First-principles data

Compound & System & Theory & Remark & Result \\
\hline
the aqueous equilibrium [WO(OH)4(H2O)]⁻ ⇌ [WO(OH)5]²⁻ + H⁺ & - & ωB97M-V/SMD//B3LYP-D4 with 12 explicit outer waters & this method missed its lab check; the method's mean absolute error on like measurements is 1.6 log units & pKa (25 °C) 10.9; standard-state reaction Gibbs free energy (25 °C) 62.1 kJ/mol \\
aqueous equilibrium [Ce(NH3)(H2O)8]⁴⁺ ⇌ [Ce(NH3)(OH)(H2O)7]³⁺ + H⁺ & - & LC-ωPBE-D3(BJ)/SMD//B3LYP-D4 with no outer waters and a literature proton hydration energy & the same calculation in ωB97M-V/SMD missed its lab check; the method's mean absolute error on like measurements is 4.1 log units & pKa (25 °C) -7.6 \\
aqueous equilibrium [Ce(H2O)9]⁴⁺ ⇌ [Ce(OH)(H2O)7]³⁺ + H2O + H⁺ & - & LC-ωPBE-D3(BJ)/SMD//B3LYP-D4 with no outer waters and a literature proton hydration energy & the same calculation in ωB97M-V/SMD missed its lab check; the method's mean absolute error on like measurements is 4.1 log units & pKa (25 °C) -12.0 \\
the aqueous equilibrium [Ta(O2)(OH)3(H2O)2] ⇌ [Ta(O2)(OH)4(H2O)]⁻ + H⁺ & ligand, in any protonation state: peroxide & r²SCAN-D4/SMD//B3LYP-D4 with no outer waters and a literature proton hydration energy & the same calculation in ωB97M-V/SMD missed its lab check; the method's mean absolute error on like measurements is 4.0 log units & pKa (25 °C) 7.0 \\
acid dissociation [Cu(C5H7O2)(H2O)4]⁺(aq) ⇌ [Cu(C5H7O2)(OH)(H2O)2](aq) + H2O + H⁺(aq) & ligand, in any protonation state: acetylacetonate & PBE0-D3(BJ)/SMD//B3LYP-D4 with no outer waters and a literature proton hydration energy & the same calculation in ωB97M-V/SMD missed its lab check; the method's mean absolute error on like measurements is 4.1 log units & pKa (25 °C) 9.5 \\
acid dissociation [Hg(OH)(H2O)3]⁺(aq) ⇌ [Hg(OH)2(H2O)](aq) + H2O + H⁺(aq) & - & PBE0-D3(BJ)/SMD//B3LYP-D4 with 12 explicit outer waters & the same calculation in ωB97M-V/SMD missed its lab check; the method's mean absolute error on like measurements is 2.2 log units & pKa (25 °C) 2.6 \\
[Cu(SO4)(H2O)5] = [Cu(SO4)(OH)(H2O)3]⁻ + H2O + H⁺ in water & ligand, in any protonation state: sulfate & LC-ωPBE-D3(BJ)/SMD//B3LYP-D4 with no outer waters and a literature proton hydration energy & the same calculation in ωB97M-V/SMD missed its lab check; the method's mean absolute error on like measurements is 4.1 log units & pKa (25 °C) 7.2 \\
proton dissociation step [Al(H3SiO4)(H2O)5]^2+ <=> [Al(H3SiO4)(OH)(H2O)4]^+ + H^+ in water & ligand, in any protonation state: silicate & r²SCAN-D4/SMD//B3LYP-D4 with no outer waters and a literature proton hydration energy & the same calculation in ωB97M-V/SMD missed its lab check; the method's mean absolute error on like measurements is 4.0 log units & pKa (25 °C) 0.9 \\
dissociation of aqueous [Ge(C2O4)(OH)2(H2O)2] into H⁺ and [Ge(C2O4)(OH)3(H2O)]⁻ & ligand, in any protonation state: oxalate & PBE0-D3(BJ)/SMD//B3LYP-D4 with 12 explicit outer waters & the same calculation in ωB97M-V/SMD missed its lab check; the method's mean absolute error on like measurements is 2.2 log units & pKa (25 °C) 1.0 \\
the aqueous equilibrium [VOCl2(H2O)3]⁺ ⇌ [VOCl2(OH)(H2O)2] + H⁺ & - & DLPNO-CCSD(T)/CBS//B3LYP-D4 plus ωB97M-V/SMD solvation with no outer waters and a literature proton hydration energy & the same calculation in ωB97M-V/SMD missed its lab check; the method's mean absolute error on like measurements is 4.4 log units & pKa (25 °C) -10.3 \\
the aqueous equilibrium [Zn(NH3)(H2O)5]²⁺ ⇌ [Zn(NH3)(OH)(H2O)4]⁺ + H⁺ & - & r²SCAN-D4/SMD//B3LYP-D4 with 12 explicit outer waters & the same calculation in ωB97M-V/SMD missed its lab check; the method's mean absolute error on like measurements is 2.6 log units & pKa (25 °C) 6.3 \\
loss of H⁺ from the C6H10N3O2⁺ cation to give neutral C6H9N3O2 in water & ligand, in any protonation state: L-histidinate & PBE0-D3(BJ)/SMD//B3LYP-D4 with no outer waters and a literature proton hydration energy & the same calculation in ωB97M-V/SMD missed its lab check; the method's mean absolute error on like measurements is 3.8 log units & pKa (25 °C) 6.8 \\
the aqueous equilibrium HCN ⇌ CN⁻ + H⁺ & ligand, in any protonation state: cyanide & r²SCAN-D4/SMD//B3LYP-D4 with 12 explicit outer waters & the method's mean absolute error on like measurements is 2.0 log units & pKa (25 °C) 5.8 \\
loss of H⁺ from [Sc(OH)2(H2O)4]⁺ to give [Sc(OH)3(H2O)3] in water & - & r²SCAN-D4/SMD//B3LYP-D4 with 12 explicit outer waters & the same calculation in ωB97M-V/SMD missed its lab check; the method's mean absolute error on like measurements is 2.6 log units & pKa (25 °C) 6.1 \\
proton dissociation step [Ga(C3H4N2)(H2O)5]^3+ <=> [Ga(C3H4N2)(OH)(H2O)4]^2+ + H^+ in water & ligand, in any protonation state: imidazole & ωB97M-V/C-PCM//B3LYP-D4 with no outer waters and a literature proton hydration energy & the same calculation in ωB97M-V/SMD missed its lab check & pKa (25 °C) -9.6 \\
the aqueous equilibrium [TaO(OH)3(H2O)2] ⇌ [TaO(OH)4(H2O)]⁻ + H⁺ & - & PBE0-D3(BJ)/SMD//B3LYP-D4 with no outer waters and a literature proton hydration energy & the same calculation in ωB97M-V/SMD missed its lab check; the method's mean absolute error on like measurements is 4.1 log units & pKa (25 °C) 7.3 \\